First-principles data

formula & system & theory & density (ρ) [g/cm^3] & effective polar phonon frequency [cm⁻¹] \\
\hline
Y-doped tetragonal (P42/nmc) Hf0.5Zr0.5O2 with Y on 6.25% of cation sites and compensating vacancies on 1.56% of O sites & in-plane cell vectors of the polar phase's (001) plane scaled by -1% biaxial strain, own orientation of lowest energy, one special quasi-random Hf15Zr15Y2O63 cell & r2SCAN+rVV10 & 8.163 & 210 \\